Formula  System  Functional  Remark  Peak cross-section of the O K-edge absorption (1st of 5 peaks) [Mb]  Peak cross-section of the O K-edge absorption (2nd of 5 peaks) [Mb]  Peak cross-section of the O K-edge absorption (3rd of 5 peaks) [Mb]  Peak cross-section of the O K-edge absorption (4th of 5 peaks) [Mb]  Peak cross-section of the O K-edge absorption (5th of 5 peaks) [Mb]
amorphous InGaZnO4 (cooled at 270 K/ps)  O atom (neighbours Ga at 1.84 Å (which has 4 O), In at 2.12 Å (4 O), In at 2.16 Å (5 O)), defect-free, quenched sample 7, 1 eV broadening, energy scale calibrated to ZnO's measured peak  r2SCAN with half a core hole  not checked against measurements; a learned potential made the glass  0.99  0.96  1.14  0.59  0.44